Relaxed structures from a DFT study of Sc on B's site in BAs (F-43m)

They can include metastable forms and reference structures, such as a clean host or a free molecule. Learned potentials proposed many of the starting structures, and made any amorphous part.

A periodic cell (As128B127Sc, charge +1, net moment 1 μB), relaxed in HSE06:
256
Lattice="-9.5425 9.5425 9.5425 9.5425 -9.5425 9.5425 9.5425 9.5425 -9.5425" pbc="T T T"
As 8.284 8.284 -8.078
B 9.553 7.088 -7.066
B 7.088 9.553 -7.066
As 8.349 5.918 -5.909
As 5.918 8.349 -5.909
B 4.772 4.772 -4.768
B 7.151 7.151 -4.754
B 9.54 9.54 -4.762
B 9.544 4.741 -4.737
B 4.741 9.544 -4.737
As 3.581 3.581 -3.576
As 8.351 3.562 -3.558
As 13.112 3.587 -3.58
As 5.961 5.96 -3.566
As 10.733 5.961 -3.569
As 8.347 8.347 -3.571
As 3.562 8.351 -3.558
As 5.961 10.733 -3.569
As 3.587 13.112 -3.58
B 4.785 2.392 -2.39
B 9.544 2.377 -2.373
B 14.299 2.403 -2.381
B 2.392 4.784 -2.39
B 7.16 4.769 -2.378
B 11.924 4.776 -2.379
B 4.769 7.16 -2.378
B 9.542 7.157 -2.38
B 2.377 9.543 -2.373
B 7.157 9.542 -2.38
B 4.776 11.924 -2.378
B 2.403 14.299 -2.381
As 3.601 1.199 -1.2
As 8.351 1.189 -1.188
As 13.11 1.203 -1.192
As 1.199 3.601 -1.2
As 5.969 3.58 -1.19
As 10.733 3.58 -1.189
As 3.58 5.969 -1.19
As 8.35 5.965 -1.189
As 5.965 8.35 -1.189
As 1.189 8.351 -1.188
As 3.58 10.733 -1.189
As 1.203 13.11 -1.192
B 9.543 -0.001 0
B 14.292 0.021 0.022
B 2.372 2.372 -0.018
B 7.158 2.385 0.001
B 11.923 2.391 0.005
B 4.769 4.769 -0.002
B 9.541 4.773 0.003
B 2.385 7.158 0.002
B 7.156 7.156 0.001
B 0 9.543 0
B 4.773 9.541 0.003
B 2.391 11.923 0.005
B 0.021 14.292 0.022
As 3.601 -1.201 1.199
As 8.351 -1.188 1.189
As 13.11 -1.192 1.203
As 1.19 1.19 1.19
As 5.967 1.192 1.193
As 10.733 1.192 1.192
As 15.505 1.203 1.203
As -1.2 3.601 1.199
As 3.572 3.572 1.187
As 8.35 3.577 1.193
As 13.117 3.585 1.193
As 1.192 5.967 1.193
As 5.962 5.962 1.192
As 10.735 5.966 1.192
As 3.578 8.35 1.193
As 8.349 8.349 1.192
As -1.188 8.351 1.189
As 1.192 10.733 1.192
As 5.966 10.735 1.192
As -1.192 13.11 1.203
As 3.585 13.117 1.193
As 1.203 15.505 1.203
B 4.785 -2.39 2.392
B 9.544 -2.374 2.377
B 14.299 -2.381 2.403
B 2.372 -0.018 2.372
B 7.158 0.001 2.385
B 11.923 0.005 2.392
B -0.018 2.372 2.372
B 4.763 2.379 2.379
B 9.541 2.382 2.383
B 14.308 2.391 2.392
B -2.39 4.784 2.392
B 2.379 4.763 2.379
B 7.152 4.767 2.383
B 11.926 4.773 2.385
B 0.001 7.158 2.385
B 4.768 7.152 2.383
B 9.543 7.158 2.384
B -2.374 9.544 2.377
B 2.383 9.54 2.383
B 7.159 9.542 2.384
B 0.005 11.923 2.392
B 4.773 11.926 2.385
B -2.381 14.299 2.403
B 2.391 14.308 2.392
As 3.581 -3.577 3.581
As 8.351 -3.559 3.562
As 13.112 -3.581 3.587
As 1.199 -1.201 3.601
As 5.969 -1.19 3.58
As 10.733 -1.189 3.58
As -1.201 1.199 3.601
As 3.572 1.187 3.572
As 8.35 1.192 3.578
As 13.117 1.193 3.585
As -3.577 3.581 3.581
As 1.187 3.572 3.572
As 5.959 3.574 3.575
As 10.737 3.57 3.57
As -1.19 5.969 3.58
As 3.574 5.959 3.575
As 8.353 5.958 3.572
As 1.193 8.35 3.578
As -3.559 8.351 3.562
As 5.958 8.353 3.572
As -1.189 10.733 3.58
As 3.57 10.737 3.571
As -3.581 13.112 3.587
As 1.193 13.117 3.585
B 9.544 -4.737 4.742
B -4.737 9.544 4.741
B 4.772 -4.768 4.772
B 2.392 -2.39 4.785
B 7.16 -2.379 4.77
B 11.924 -2.379 4.776
B 4.769 -0.002 4.769
B 9.541 0.003 4.773
B -2.39 2.392 4.785
B 2.379 2.379 4.763
B 7.152 2.383 4.768
B 11.926 2.385 4.773
B -4.768 4.772 4.772
B -0.002 4.769 4.769
B 4.766 4.766 4.766
B 9.544 4.757 4.757
B 7.145 7.145 4.759
B -2.379 7.16 4.77
B 2.383 7.152 4.768
B 0.003 9.541 4.773
B 4.757 9.544 4.757
B -2.379 11.924 4.776
B 2.385 11.926 4.773
As 8.349 -5.91 5.918
As 10.769 5.93 5.93
As -5.909 8.349 5.918
As 8.36 8.36 5.9
As 5.93 10.769 5.93
As 5.961 -3.566 5.961
As 10.733 -3.57 5.961
As 3.58 -1.19 5.969
As 8.35 -1.19 5.965
As 1.192 1.192 5.967
As 5.962 1.192 5.962
As 10.735 1.192 5.967
As -1.19 3.58 5.969
As 3.574 3.574 5.959
As 8.353 3.571 5.958
As -3.566 5.96 5.961
As 1.192 5.962 5.962
As 5.96 5.96 5.961
As -1.189 8.35 5.965
As 3.571 8.353 5.958
As -3.57 10.733 5.961
As 1.192 10.735 5.967
B 9.553 -7.066 7.089
B 7.145 4.759 7.145
B 4.759 7.145 7.145
B 9.613 7.109 7.11
B -7.066 9.553 7.088
B 7.11 9.613 7.11
B 7.151 -4.754 7.151
B 4.769 -2.379 7.16
B 9.542 -2.381 7.158
B 2.385 0.001 7.158
B 7.156 0.001 7.156
B 0.001 2.385 7.158
B 4.767 2.383 7.152
B 9.543 2.384 7.159
B -2.379 4.769 7.16
B 2.383 4.767 7.152
B -4.754 7.151 7.151
B 0.001 7.156 7.156
B -2.381 9.542 7.157
B 2.384 9.542 7.159
As 8.285 -8.079 8.285
As 5.918 -5.91 8.349
As 8.347 -3.571 8.348
As 8.349 1.192 8.349
As -5.91 5.917 8.349
As -8.079 8.284 8.285
As -3.571 8.347 8.347
As 1.192 8.349 8.349
As 3.562 -3.559 8.351
As 1.189 -1.188 8.351
As 5.965 -1.19 8.35
As -1.188 1.189 8.351
As 3.578 1.192 8.35
As -3.559 3.562 8.351
As 1.193 3.577 8.35
As 5.958 3.571 8.353
As 8.36 5.9 8.36
As -1.189 5.965 8.35
As 3.571 5.958 8.353
As 5.9 8.36 8.36
Sc 8.633 8.633 8.634
B 9.54 -4.763 9.541
B 4.741 -4.737 9.544
B 2.377 -2.374 9.544
B 7.157 -2.381 9.542
B -0.001 -0.001 9.543
B 4.773 0.003 9.541
B -2.374 2.377 9.544
B 2.382 2.382 9.541
B 7.159 2.384 9.543
B -4.737 4.741 9.544
B 0.003 4.773 9.541
B 4.757 4.757 9.544
B -2.381 7.157 9.542
B 2.384 7.158 9.543
B -4.762 9.54 9.541
B 7.088 -7.066 9.553
B -7.066 7.088 9.553
B 7.109 7.109 9.613
As 5.961 -3.57 10.733
As 3.58 -1.189 10.733
As 1.192 1.192 10.734
As 5.966 1.192 10.735
As -1.189 3.58 10.733
As 3.57 3.57 10.738
As -3.57 5.961 10.733
As 1.192 5.966 10.735
As 5.929 5.929 10.769
B 4.776 -2.379 11.924
B 2.391 0.005 11.923
B 0.005 2.391 11.923
B 4.773 2.385 11.926
B -2.379 4.776 11.924
B 2.385 4.773 11.927
As 3.587 -3.581 13.112
As 1.203 -1.192 13.11
As -1.192 1.203 13.11
As 3.585 1.193 13.117
As -3.581 3.587 13.112
As 1.193 3.585 13.117
B 2.403 -2.381 14.3
B 0.021 0.021 14.292
B -2.381 2.403 14.3
B 2.391 2.391 14.308
As 1.203 1.203 15.505

A periodic cell (As128B127Sc), relaxed in HSE06:
256
Lattice="-9.5425 9.5425 9.5425 9.5425 -9.5425 9.5425 9.5425 9.5425 -9.5425" pbc="T T T"
As 8.459 8.459 -8.459
B 9.546 7.196 -7.196
B 7.196 9.546 -7.196
As 8.363 5.987 -5.987
As 13.118 5.962 -5.962
As 5.987 8.364 -5.987
As 5.961 13.118 -5.962
B 4.77 4.771 -4.771
B 9.539 4.782 -4.782
B 14.31 4.771 -4.771
B 7.162 7.163 -4.785
B 4.782 9.539 -4.782
B 4.771 14.31 -4.771
As 3.573 3.574 -3.574
As 8.349 3.585 -3.585
As 13.107 3.584 -3.584
As 5.967 5.967 -3.587
As 10.731 5.965 -3.578
As 3.585 8.349 -3.585
As 8.35 8.35 -3.581
As 5.964 10.731 -3.578
As 3.583 13.107 -3.584
B 4.757 2.381 -2.381
B 9.538 2.39 -2.39
B 14.294 2.394 -2.394
B 2.381 4.758 -2.381
B 7.153 4.771 -2.391
B 11.918 4.776 -2.385
B 4.77 7.153 -2.391
B 9.539 7.158 -2.386
B 2.389 9.539 -2.39
B 7.158 9.539 -2.386
B 4.776 11.918 -2.385
B 2.393 14.295 -2.394
As 17.543 1.36 -1.359
As 1.359 17.544 -1.36
As 3.579 1.167 -1.167
As 8.349 1.195 -1.195
As 13.114 1.196 -1.196
As 1.167 3.579 -1.167
As 5.96 3.577 -1.191
As 10.731 3.579 -1.194
As 15.438 3.643 -1.191
As 3.577 5.961 -1.191
As 8.346 5.963 -1.195
As 13.094 5.988 -1.192
As 1.195 8.349 -1.195
As 5.963 8.347 -1.195
As 3.579 10.731 -1.194
As 1.195 13.115 -1.196
As 5.988 13.094 -1.192
As 3.643 15.438 -1.191
Sc 0.593 0.594 -0.594
B 4.78 -0.017 0.017
B 9.541 0.002 -0.002
B 14.309 0.004 -0.004
B 7.155 2.383 -0.001
B 11.923 2.386 -0.002
B 16.587 2.477 0.016
B -0.017 4.781 0.017
B 4.787 4.787 0.003
B 9.538 4.77 -0.002
B 14.268 4.814 0.001
B 2.383 7.155 -0.001
B 7.161 7.161 -0.002
B 11.912 7.171 0.001
B 0.002 9.541 -0.002
B 4.77 9.538 -0.002
B 2.386 11.923 -0.002
B 7.17 11.912 0.001
B 0.004 14.309 -0.004
B 4.814 14.268 0.001
B 2.477 16.588 0.016
B 2.415 2.415 0.072
As 3.587 -1.205 1.205
As 8.351 -1.191 1.191
As 13.123 -1.192 1.192
As 5.969 1.191 1.2
As 10.734 1.186 1.187
As 15.493 1.199 1.198
As -1.205 3.587 1.205
As 3.61 3.61 1.211
As 8.348 3.574 1.19
As 13.112 3.583 1.19
As 1.191 5.969 1.2
As 5.973 5.973 1.192
As 10.73 5.964 1.19
As 3.574 8.348 1.19
As -1.191 8.352 1.191
As 8.351 8.352 1.191
As 1.185 10.735 1.187
As 5.964 10.73 1.19
As -1.193 13.124 1.192
As 3.583 13.112 1.19
As 1.199 15.493 1.198
As 1.359 1.36 1.541
B 4.78 -2.394 2.394
B 9.544 -2.381 2.381
B 14.327 -2.38 2.38
B 7.16 -0.004 2.389
B 11.929 -0.003 2.384
B 4.785 2.385 2.4
B 9.541 2.37 2.372
B 14.303 2.388 2.388
B -2.394 4.78 2.394
B 2.384 4.785 2.4
B 7.157 4.77 2.382
B 11.921 4.767 2.38
B -0.004 7.16 2.389
B 4.769 7.157 2.382
B 9.538 7.154 2.382
B -2.382 9.544 2.381
B 2.369 9.541 2.372
B 7.153 9.538 2.382
B -0.004 11.929 2.384
B 4.766 11.922 2.38
B -2.38 14.327 2.38
B 2.388 14.303 2.388
B 2.477 -0.016 2.497
B -0.016 2.477 2.497
As 8.35 -3.57 3.57
As 13.129 -3.575 3.575
As 1.199 -1.198 3.592
As 5.972 -1.194 3.587
As 10.737 -1.196 3.579
As -1.199 1.199 3.592
As 3.643 1.191 3.647
As 8.352 1.188 3.578
As 13.12 1.188 3.578
As 1.191 3.643 3.647
As 5.972 3.581 3.585
As 10.734 3.552 3.555
As -1.194 5.972 3.587
As 3.581 5.973 3.585
As 8.349 5.955 3.571
As 13.123 5.957 3.57
As 5.955 8.349 3.571
As 10.734 8.343 3.573
As -3.57 8.351 3.57
As 1.187 8.352 3.578
As -1.196 10.737 3.579
As 3.551 10.735 3.555
As 8.342 10.734 3.573
As -3.576 13.129 3.575
As 1.188 13.12 3.578
As 5.957 13.123 3.57
B 9.541 4.726 4.728
B 4.726 9.541 4.728
B 9.539 -4.756 4.756
B 2.388 -2.388 4.782
B 7.161 -2.385 4.773
B 11.933 -2.389 4.772
B 0.004 0.004 4.776
B 4.814 -0.001 4.817
B 9.545 -0.004 4.772
B -2.388 2.388 4.782
B 2.393 2.394 4.79
B 7.162 2.379 4.776
B 11.927 2.376 4.766
B -0.002 4.814 4.817
B 4.771 4.771 4.775
B 7.149 7.149 4.762
B 11.927 7.142 4.758
B -2.385 7.161 4.773
B 2.379 7.162 4.776
B -4.756 9.539 4.756
B -0.004 9.545 4.772
B 9.525 9.526 4.762
B -2.389 11.933 4.772
B 2.375 11.928 4.766
B 7.142 11.927 4.758
As 8.331 -5.932 5.932
As 10.733 5.896 5.899
As -5.933 8.332 5.932
As 5.895 10.734 5.899
As 5.957 -3.57 5.962
As 10.733 -3.582 5.965
As 3.583 -1.19 5.973
As 8.353 -1.194 5.968
As 1.195 1.196 5.97
As 5.988 1.192 5.991
As 10.736 1.188 5.964
As -1.19 3.583 5.973
As 3.583 3.584 5.978
As 8.353 3.57 5.959
As -3.57 5.957 5.962
As 1.192 5.988 5.991
As 5.961 5.962 5.967
As 8.337 8.337 5.955
As -1.194 8.353 5.968
As 3.569 8.353 5.959
As -3.582 10.733 5.965
As 1.188 10.736 5.964
B 9.47 -7.127 7.127
B 9.526 7.045 7.065
B -7.128 9.471 7.127
B 7.045 9.527 7.065
B 7.142 -4.758 7.158
B 4.767 -2.38 7.163
B 9.544 -2.387 7.159
B 2.386 0.002 7.162
B 7.17 -0.001 7.173
B 0.002 2.386 7.162
B 4.776 2.385 7.167
B 9.544 2.38 7.156
B -2.381 4.767 7.163
B 2.385 4.776 7.167
B 7.154 4.761 7.154
B -4.758 7.142 7.158
B -0.002 7.171 7.173
B 4.761 7.155 7.154
B -2.388 9.544 7.159
B 2.38 9.545 7.156
As 8.344 5.951 8.343
As 5.95 8.344 8.343
As 8.342 -3.573 8.351
As 1.185 -1.187 8.35
As 5.964 -1.19 8.355
As -1.187 1.186 8.35
As 3.579 1.194 8.354
As 8.355 1.192 8.357
As 1.194 3.579 8.354
As 5.964 3.578 8.354
As -1.191 5.964 8.355
As 3.578 5.965 8.354
As -3.573 8.343 8.351
As 1.192 8.355 8.357
B 7.153 -2.382 9.547
B 0.002 0.002 9.544
B 4.77 0.002 9.547
B 2.389 2.39 9.546
B 7.158 2.386 9.546
B 0.002 4.77 9.547
B 4.782 4.782 9.546
B -2.382 7.154 9.547
B 2.386 7.158 9.546
B 7.196 7.196 9.539
As 5.955 -3.571 10.736
As 3.574 -1.19 10.737
As 1.195 1.195 10.736
As 5.963 1.195 10.738
As -1.19 3.574 10.737
As 3.585 3.585 10.736
As -3.571 5.955 10.736
As 1.194 5.963 10.738
As 5.987 5.987 10.721
B 4.769 -2.382 11.928
B 2.383 0.001 11.93
B 0.001 2.383 11.93
B 4.77 2.391 11.932
B -2.382 4.77 11.928
B 2.39 4.771 11.932
As 3.577 1.191 13.124
As 1.19 3.577 13.124
B 2.381 2.381 14.327
As 1.167 1.167 15.506

A periodic cell (As128B127Sc, charge +1, net moment 1 μB), relaxed in DD-r2SCAN (10.7% exact exchange):
256
Lattice="-9.5469 9.5469 9.5469 9.5469 -9.5469 9.5469 9.5469 9.5469 -9.5469" pbc="T T T"
As 8.286 8.286 -8.084
B 9.555 7.092 -7.069
B 7.091 9.556 -7.069
As 8.352 5.92 -5.912
As 10.746 8.346 -5.945
As 5.919 8.353 -5.912
As 8.345 10.746 -5.945
B 4.773 4.774 -4.77
B 7.153 7.154 -4.756
B 9.544 9.545 -4.765
B 9.548 4.743 -4.74
B 4.743 9.548 -4.74
As 3.582 3.582 -3.578
As 8.354 3.564 -3.56
As 13.117 3.589 -3.582
As 5.962 5.963 -3.567
As 10.737 5.963 -3.571
As 3.563 8.355 -3.56
As 8.35 8.351 -3.572
As 5.963 10.738 -3.571
As 3.588 13.118 -3.582
B 4.786 2.392 -2.391
B 9.547 2.378 -2.375
B 14.305 2.404 -2.382
B 2.392 4.786 -2.391
B 7.162 4.771 -2.38
B 11.929 4.778 -2.38
B 4.771 7.163 -2.38
B 9.545 7.16 -2.382
B 2.377 9.548 -2.375
B 7.16 9.546 -2.382
B 4.777 11.929 -2.38
B 2.404 14.305 -2.382
As 3.601 1.199 -1.201
As 8.354 1.189 -1.189
As 13.115 1.204 -1.193
As 5.97 3.581 -1.191
As 10.737 3.581 -1.189
As 3.581 5.971 -1.191
As 8.353 5.967 -1.19
As 1.189 8.355 -1.189
As 5.967 8.354 -1.19
As 3.581 10.737 -1.189
As 1.203 13.116 -1.193
B 9.546 -0.001 0
B 14.298 0.021 0.021
B 2.371 2.372 -0.017
B 7.161 2.386 0.001
B 11.927 2.392 0.005
B 4.77 4.771 -0.002
B 9.545 4.775 0.003
B 2.385 7.161 0.001
B 7.158 7.159 0.001
B -0.001 9.547 0
B 4.774 9.545 0.003
B 9.546 9.546 0
B 2.392 11.928 0.005
B 0.021 14.298 0.021
As 3.601 -1.201 1.2
As 8.354 -1.189 1.19
As 13.115 -1.193 1.204
As 1.19 1.19 1.19
As 5.969 1.193 1.193
As 10.737 1.193 1.193
As 15.511 1.203 1.204
As 3.574 3.574 1.187
As 8.353 3.579 1.193
As 13.122 3.587 1.194
As 1.192 5.969 1.193
As 5.964 5.964 1.193
As 10.739 5.969 1.193
As -1.189 8.355 1.19
As 3.578 8.354 1.193
As 8.352 8.353 1.192
As 1.192 10.738 1.193
As 5.968 10.74 1.193
As -1.194 13.116 1.204
As 3.586 13.122 1.194
As 1.203 15.511 1.204
B 4.786 -2.391 2.393
B 9.547 -2.375 2.378
B 14.305 -2.382 2.405
B 2.371 -0.017 2.372
B 7.161 0.001 2.386
B 11.927 0.005 2.393
B -0.018 2.372 2.372
B 4.764 2.38 2.38
B 9.544 2.383 2.384
B 14.313 2.392 2.393
B -2.392 4.786 2.393
B 2.379 4.765 2.38
B 7.155 4.769 2.384
B 11.931 4.775 2.386
B 0.001 7.161 2.386
B 4.769 7.155 2.384
B 9.546 7.162 2.385
B -2.376 9.548 2.378
B 2.383 9.545 2.384
B 7.161 9.547 2.385
B 0.004 11.928 2.393
B 4.774 11.932 2.386
B -2.383 14.305 2.405
B 2.392 14.314 2.393
As 3.582 -3.579 3.583
As 8.354 -3.561 3.564
As 13.117 -3.583 3.589
As 5.97 -1.191 3.582
As 10.737 -1.19 3.582
As 3.574 1.187 3.574
As 8.353 1.193 3.579
As 13.122 1.194 3.587
As -3.579 3.582 3.583
As 1.187 3.574 3.574
As 5.962 3.576 3.576
As 10.742 3.572 3.572
As -1.192 5.971 3.582
As 3.575 5.962 3.576
As 8.356 5.961 3.573
As -3.561 8.355 3.564
As 1.192 8.354 3.579
As 5.96 8.357 3.573
As -1.19 10.737 3.582
As 3.571 10.742 3.572
As -3.583 13.118 3.589
As 1.193 13.122 3.587
B 9.548 -4.74 4.744
B -4.741 9.548 4.744
B 4.773 -4.77 4.774
B 2.392 -2.391 4.786
B 7.162 -2.38 4.771
B 11.929 -2.38 4.778
B 4.77 -0.003 4.771
B 9.545 0.002 4.775
B -2.392 2.392 4.786
B 2.379 2.38 4.765
B 7.155 2.383 4.77
B 11.931 2.386 4.775
B -4.771 4.774 4.774
B -0.003 4.771 4.771
B 4.767 4.768 4.768
B 9.547 4.759 4.759
B 7.148 7.148 4.761
B -2.38 7.163 4.771
B 2.383 7.155 4.77
B 0.002 9.545 4.775
B 4.758 9.548 4.759
B -2.381 11.929 4.778
B 2.385 11.932 4.775
As 8.352 -5.912 5.92
As 10.773 5.932 5.932
As -5.913 8.353 5.92
As 8.363 8.364 5.904
As 5.931 10.774 5.932
As 5.962 -3.568 5.963
As 10.737 -3.571 5.963
As 3.581 -1.191 5.971
As 8.353 -1.19 5.967
As 1.192 1.193 5.97
As 5.964 1.192 5.965
As 10.739 1.192 5.969
As -1.192 3.581 5.971
As 3.575 3.576 5.962
As 8.356 3.573 5.961
As -3.568 5.963 5.963
As 1.192 5.964 5.965
As 5.963 5.963 5.963
As -1.191 8.354 5.967
As 3.572 8.357 5.961
As -3.572 10.738 5.963
As 1.192 10.74 5.969
B 9.555 -7.07 7.092
B 7.148 4.761 7.148
B 4.76 7.148 7.148
B 9.619 7.111 7.111
B -7.07 9.556 7.092
B 7.11 9.619 7.111
B 7.153 -4.756 7.154
B 4.771 -2.38 7.163
B 9.545 -2.382 7.16
B 2.385 0.001 7.161
B 7.158 0.001 7.159
B 0.001 2.386 7.161
B 4.769 2.383 7.156
B 9.546 2.384 7.162
B -2.38 4.771 7.163
B 2.383 4.769 7.156
B -4.757 7.154 7.154
B 0 7.159 7.159
B -2.382 9.546 7.16
B 2.384 9.547 7.162
As 8.286 -8.084 8.287
As 10.746 -5.945 8.346
As -8.085 8.286 8.287
As 5.919 -5.912 8.353
As 3.563 -3.561 8.355
As 8.35 -3.573 8.351
As 1.189 -1.189 8.355
As 5.967 -1.19 8.354
As -1.189 1.189 8.355
As 3.578 1.193 8.354
As 8.352 1.192 8.353
As -3.561 3.564 8.355
As 1.192 3.579 8.354
As 5.96 3.573 8.357
As -5.913 5.92 8.353
As 8.363 5.904 8.364
As -1.191 5.967 8.354
As 3.572 5.961 8.357
As -3.573 8.351 8.351
As 1.192 8.353 8.353
As 5.903 8.364 8.364
Sc 8.641 8.642 8.642
B 9.544 -4.765 9.545
B 4.743 -4.74 9.549
B 2.377 -2.375 9.548
B 7.16 -2.382 9.546
B 4.774 0.002 9.545
B -2.376 2.378 9.548
B 2.383 2.383 9.545
B 7.161 2.384 9.547
B -4.741 4.743 9.549
B 0.002 4.775 9.545
B 4.758 4.759 9.548
B -2.383 7.16 9.546
B 2.384 7.162 9.547
B -4.765 9.545 9.545
B 7.091 -7.07 9.556
B -7.07 7.092 9.556
B 7.11 7.111 9.619
As 8.345 -5.945 10.747
As 5.963 -3.571 10.738
As 3.581 -1.19 10.738
As 1.192 1.193 10.738
As 5.968 1.192 10.74
As -1.19 3.581 10.738
As 3.571 3.572 10.742
As -3.572 5.963 10.738
As 1.192 5.969 10.74
As 5.931 5.932 10.774
B 4.777 -2.38 11.93
B 2.392 0.005 11.928
B 0.004 2.392 11.928
B 4.774 2.386 11.932
B -2.381 4.778 11.93
B 2.385 4.775 11.932
As 3.588 -3.583 13.118
As 1.203 -1.193 13.116
As -1.194 1.204 13.116
As 3.586 1.194 13.123
As -3.583 3.589 13.118
As 1.193 3.587 13.123
B 2.404 -2.382 14.305
B 0.021 0.021 14.298
B -2.383 2.404 14.305
B 2.392 2.392 14.314
As 1.203 1.203 15.512
